orthorhombic H$_{2}$HgNCl (No. 51); HSE06+D3; calculated electronic band gap 3.87 eV